Computed values

titanium copper germanide (Ti2CuGe) (P4/mmm), biaxially strained by -1% in the (001) plane
functional: LDA (VWN)
electronic DOS in a window of about ±0.2 eV centered on the Fermi energy: 1.011 states/eV per atom
mean Fermi speed: 2.655 10⁵ m/s

Pb3Sn2S3Se2 (R3m), at 1 gigapascals
functional: GGA-PBEsol
remark: without LO-TO splitting
highest optical phonon frequency at Γ: 231 cm-1

AlBAs2 (P-4m2), biaxially strained by +1.5% in the (001) plane
functional: HSE06
(001) out-of-plane strain: -0.976 %

calcium gold zinc silicide (CaAuZn2Si) (I4mm), -3.6% strain along [100], no Poisson relaxation
functional: r²SCAN
remark: without LO-TO splitting
highest optical phonon frequency at Γ: 352 cm-1

intermetallic TiRuGa (Imma)
functional: r2SCAN+SOC
formation energy from the elements: -0.4 eV atom⁻¹

Bi2As2STe5 (R3m), lattice parameters set to Bi2Sb2STe5 values
functional: r2SCAN+rVV10
⟨dNN⟩: 2.938 Å
average As-site bond length (6 nearest neighbors): 2.974 Å

calcium beryllium nitride (CaBe2N2) (I4/mcm)
functional: MN12-SX
theoretical smallest valence-to-conduction band gap at the same k-point: 4.075 eV

BeMg2ZnSeTe3 (Amm2)
functional: GGA-PBEsol
remark: without LO-TO splitting
highest optical phonon frequency at Γ: 451 cm-1

Ta3W2Mo (P3m1)
functional: HSE06
electronic DOS in a window of about ±0.2 eV centered on the Fermi energy: 0.761 states/eV per atom

Mg5S2Se2Te (R3m)
functional: HSE06
average electron effective mass: 0.24 m_e

K2Na2SeTe (P4mm)
functional: GGA-PBEsol
atomic volume: 31 Å³/atom

rubidium gallium hydride (Rb2GaH5) (I4mm)
functional: GGA-PBEsol
crystal density: 2.923 g/cc
⟨dNN⟩: 1.974 Å
a: 6.053 Å
cell length c: 7.620 Å
average Ga-site bond length (4 nearest neighbors): 1.701 Å